Task: estimate the SevenNet-l3i5 (machine-learned potential) result for Ti4ZnCoN2 in Amm2, #38.
Answer: volume per atom 12.1 Å³ per atom